Simulation summary

When Ti₃Nb₂CN₄ in R3m (-1% uniaxial strain along [0001]) is calculated with DFT (PBEsol), the average strain perpendicular to the loading direction is 0.320 %.
We ran DFT (PBE) on δ-molybdenum mononitride in P6₃mc (-0.5% uniaxial strain along [0001]) and found that its average strain perpendicular to the loading direction is 0.161 %.
We ran DFT (PBEsol) on Pb₂MgSe₂Te in P-3m1 (+1.6% uniaxial strain along [0001]) and found that its average strain perpendicular to the loading direction is -0.555 %.
We ran DFT (PBEsol) on AuCu₂ in I4/mmm (-0.5% uniaxial strain along [110]) and found that its average strain perpendicular to the loading direction is 0.171 %.